First-principles data

PBEsol+D3(BJ) gives Zn2SeTe (R3m) a lowest optical phonon at the zone centre (negative if imaginary) of 42.75 cm⁻¹.
r2SCAN predicts that InBiGaAlSb₄ (#39) (ε_biax = -2% in the (100) plane) has a density of states within about 0.4 eV of the Fermi level of 0.207 states/eV per atom, an energy relative to the unstrained cell of 5.326 meV/atom and a mean in-plane stress, positive in tension of -1.170 GPa.
r2SCAN gives ordered Mg₀.₈₇₅Zn₀.₁₂₅O (#10) (shear strain of +1.2% between the [100] and [010] directions) a mean distance to the nearest neighbour of 2.091 Å, a shortest distance from Zn to its first shell of neighbours of 2.123 Å and a longest distance from Zn to its first shell of neighbours of 2.141 Å.
rev-vdW-DF2 gives MoSSe (#156) an elastic constant C44 of 12.63 GPa.
MACE-MPA-0 (machine-learned potential) gives Ti₂HfCN₂ (#156) a volume of 10.6 Å³ per atom.
PBE+D3(BJ) gives ordered WS₁.₅Te₀.₅ (#156) a calculated smallest direct gap of 1.075 eV.
rev-vdW-DF2 predicts that PbHgS₂ (#160) has a lattice constant a of 4.088 Å, a lattice constant c of 22.57 Å, a density of 7.197 g/cm³ and a mean distance to the nearest neighbour of 2.616 Å.
optB88-vdW gives Zr₃CN₂ (#12) (C2/m atomic arrangement with 56% mixed pairs) a volume of 12.6 Å³ per atom.
PET-OMat-S+D3(BJ) (machine-learned potential) gives YAlSe₃ (#74) a formation energy of -1.23 eV per atom.
PBE predicts that AuCu₂Sn₃ (#164) has a density of states within about 0.4 eV of the Fermi level of 0.349 states/eV per atom.
GFN1-xTB (tight binding) predicts that V₄HfCN₄ (#160) (remark: doubtful: it relaxed to a cell whose proportions differ from the given one's by over 8%) has a shear modulus (Hill average) of 95.27 GPa, a Young's modulus (Hill average) of 245.6 GPa, an elastic constant C11 of 365.5 GPa, an elastic constant C12 of 184.0 GPa, an elastic constant C13 of 97.95 GPa and an elastic constant C33 of 291.8 GPa.
Stillinger-Weber (force field) gives ordered Zn₀.₅Hg₀.₅Te (#115) a volume of 30.9 Å³ per atom.
PBE gives PbCaO2 (P-6m2) an elastic constant C13 of 43.58 GPa, an elastic constant C33 of 229.0 GPa and an elastic constant C44 of 24.98 GPa.
PBEsol predicts that a sheet of MoSe2 (-1.5% biaxial strain in its plane) has an ionization potential of 5.30 eV.
PET-OMat-S (machine-learned potential) predicts that MoRu₃ (#187) (+1.5% [112̄0] uniaxial strain) has an energy relative to the unstrained cell of 3.011 meV/atom and a uniaxial stress, positive in tension of 4.468 GPa.
PET-OMat-S (machine-learned potential) gives TiWSn₆ (#12) a volume of 22.8 Å³ per atom.